DFT results

ordered Cu$_{2}$ZnSn$_{0.5}$Ge$_{0.5}$Se$_{4}$ [C2] by MACE-MPA-0 (machine-learned potential) -> bulk modulus 56 GPa
Al1 O3 V1 [P2$_{1}$/m] by PET-OMat-S (machine-learned potential) (remark: not the ground state) -> bulk modulus 132 GPa
Al2 Ca1 O5 Sr1 [Cm] by rigid-ion Morse (force field) -> bulk modulus 143 GPa
HfTa [Pm-3m] by r2SCAN -> bulk modulus 144 GPa